{"compound": "decomposition of the ZnBr adsorbate to Zn and Br adatoms on molybdenum (110)", "method": "rev-vdW-DF2", "breaking Zn-Br bond distance at the TS [angstrom]": 2.83, "magnitude of the TS imaginary frequency with the slab atoms held fixed [cm^-1]": 51, "net Bader charge of the adsorbate at the transition state [e]": -0.45, "ZPE difference between transition state and initial state [eV]": -0.01}